crystal	symmetry	system	method	result
Cu2CdSnSe2S2	No. 42	point defect S(Se), growth conditions most conducive to defect formation	r2SCAN with HSE06 band edges	formation energy in the 0 charge state with the Fermi level at the valence band maximum 0.02 eV
chalcopyrite AgGaS2	No. 122	point defect Ag(i), growth conditions most conducive to defect formation	r2SCAN with HSE06 band edges	formation energy in the +1 charge state with the Fermi level at the valence band maximum 0.10 eV; formation energy in the 0 charge state with the Fermi level at the valence band maximum 2.32 eV; formation energy in the -1 charge state with the Fermi level at the valence band maximum 4.67 eV